{"compound": "gaseous HfCl2(OiPr)⁻", "system": "singlet, anion of: dichloro(isopropoxo)hafnium", "method": "ωB97X-D3(BJ)", "Hf Hirshfeld charge [e]": 0.03, "Hirshfeld atomic charge of each Cl [e]": -0.36, "Hirshfeld (stockholder) charge of the isopropoxy moiety [e]": -0.31}
{"compound": "free-standing (100) slab of antipolar orthorhombic (Pbca) HfO2 with 6 cation layers", "system": "each surface loses 2 O per 26 Å² cell and gains 2 F per O lost, hkl referred to a 10.0 × 5.2 × 5.0 Å cell", "method": "r²SCAN+rVV10", "remark": "not checked against measurements", "γ_surf (mean of both faces, relative to the crystal and free HF and H2O at 0 K) [J m-2]": -0.95, "ΔE vs. bulk m-phase (P21/c) and free HF and H2O at 0 K [meV per cation]": -236.2, "polymorph energy of the bulk from which the slab was cut, measured from the monoclinic (P21/c) bulk [meV per cation]": 24.0, "reaction energy relative to the bare film per O replaced by 2 F, consuming HF and releasing H2O (negative if favorable) [eV]": -2.726, "magnitude of the vacuum potential step across the slab [eV]": 0.00, "change in ionization potential relative to the bare film (from the bulk VBM, averaged over both surfaces) [eV]": -0.09}
{"compound": "tetragonal (P42/nmc) Hf0.5Zr0.5O2 with Al on 12.5% of the cation sites and compensating vacancies on 3.12% of the O sites", "system": "clamped to the polar phase's (001) plane at 0% biaxial strain, in its own lowest orientation, one quasi-random Hf14Zr14Al4O62 cell", "method": "r²SCAN+rVV10", "remark": "the tetragonal cell is distorted, and is tetragonal only on average", "mean Bader charge on Al atoms [e]": 2.58, "mean Bader charge on Hf atoms [e]": 2.73, "mean Bader charge on Zr atoms [e]": 2.69, "mean Bader charge on O atoms [e]": -1.39}
{"compound": "the gas-phase reaction tmeda → 2 CH3N(CH2)CH3", "system": "tmeda: tetramethylethylenediamine", "method": "a collision-limit estimate on CCSD(T)//PBE0-D3(BJ) with Lindemann falloff", "remark": "not checked against measurements", "log10 of the upper-bound rate coefficient in s⁻¹ (300 °C, 100 Pa N2 buffer gas)": -6.5}
{"compound": "Cl-passivated Si(111)", "system": "reaction AsH3(g) + Cl* → AsH2* + HCl(g) (exchange with a surface group; the two bonds swap partners) at a surface Si atom, cell area 1.15 nm²", "method": "r²SCAN+rVV10", "μz(TS) − μz(initial surface) per cell with z pointing out of the surface [e Å]": 0.24, "Hirshfeld charge Q_Hirsh (reacting Si, TS) [e]": 0.05, "Hirshfeld charge Q_Hirsh (reacting Cl, TS) [e]": -0.18, "Hirshfeld charge Q_Hirsh (reacting As, TS) [e]": 0.17, "Hirshfeld charge Q_Hirsh (reacting H, TS) [e]": 0.01, "change in outward dipole moment per cell from the pre-reaction to the post-reaction surface (any gaseous product removed) [e Å]": 0.11}
{"compound": "GaAs", "space_group": "No. 216", "system": "1/6[11-2](111) slip, glide set, hole-doped to 10×10²⁰ h⁺/cm³", "method": "DFT-r2SCAN", "remark": "not checked against measurements", "γus (normal relaxation only) [mJ/m²]": 1062, "normalised shear displacement at the peak of the γ-line, out-of-plane relaxation only": 0.5, "maximum restoring stress, relaxation along the plane normal only [GPa]": 14.97, "GSFE at full slip (normal relaxation only) [mJ/m²]": 50.4}
{"compound": "gaseous HfCl4(AsH3)", "system": "name: (arsine)tetrachlorohafnium", "method": "binary-encounter-Bethe (BEB) theory on Hartree-Fock orbitals with an ωB97M-V threshold", "remark": "not checked against measurements; Hartree-Fock's electronic state may differ from DFT's", "total cross section for ionization by electron impact at 12 eV [Å²]": 0.234, "total cross section for ionization by electron impact at 15 eV [Å²]": 2.08, "total cross section for ionization by electron impact at 20 eV [Å²]": 7.41, "total cross section for ionization by electron impact at 30 eV [Å²]": 14.1, "total cross section for ionization by electron impact at 50 eV [Å²]": 19.2, "total cross section for ionization by electron impact at 70 eV [Å²]": 20.1}
{"compound": "SiO2 on Si(001) (model 3)", "system": "added F atom (bonded to 1 Si at 1.58 Å; 5.4 Å into the amorphous SiO2 from the interface) at an O dangling bond (backed by one Si) with F in place of the O (charge 0; 5.4 Å into the amorphous SiO2 from the interface) in a stack", "method": "r²SCAN ΔSCF on HSE06 geometries", "remark": "atoms' shifts narrowly missed their lab check; one small model of the interface", "F 1s binding energy relative to the Si valence band maximum, calibrated to one experimental peak [eV]": 686.72}
{"compound": "In3AlAs4", "space_group": "P-43m", "system": "C on Al's site, an ordered alloy", "method": "DD-RSH-CAM", "remark": "spin-orbit coupling matters here, and is left out; this method missed its lab check", "E(+1/0) - E_VBM [eV]": 1.08, "E_CBM - E(+1/0) [eV]": 0.07}
{"compound": "amorphous multicomponent oxide with In, Ga and Zn cations in a mole ratio of 1:4:1", "system": "O atom (bonded to 3 Ga; 3.96 Å from the defect) at an O vacancy (charge 0; the missing O was bonded to 1 In and 2 Ga; nearest metals Ga at 1.3 Å, Ga at 1.7 Å, In at 2.5 Å, Ga at 3.1 Å and Ga at 3.4 Å)", "method": "DFT-r2SCAN", "remark": "not checked against measurements; a learned potential made the glass; with the core hole its sign may differ", "initial-state O 1s binding energy relative to the average for oxygen in the defect-free film [eV]": -0.41, "initial-state O 1s core-level binding energy shift relative to the same atom in the defect-free structure [eV]": -0.07}
{"compound": "WCl5 on bare NiSi(010), Miller indices referred to the Pnma cell with b as the short axis", "system": "molecularly adsorbed at 0.89 per nm²", "method": "r²SCAN+rVV10", "remark": "not checked against measurements; the thin slab distorts; the surface is metastable, as it has a lower form; at best metastable, as a reacted form is lower in r2SCAN+rVV10", "binding energy to the surface (negative if bound) [eV]": -3.72}
{"compound": "m-ZrO2", "system": "point defect As_O, charge +2, spin 1/2, on the O site with 3 Zr at a mean 2.09 Å, about C1 symmetry, nucleus: Zr with 6 O at 2.03 to 2.34 Å and 1 As at 2.86 Å, 2.86 Å from the atom with the most spin", "method": "DFT-HSE06", "remark": "this charge is never the stable one; the isotropic part is numerically unsure by about 3 MHz; the isotropic part lacks core polarization", "⁹¹Zr Fermi contact term A_iso [MHz]": -39.7}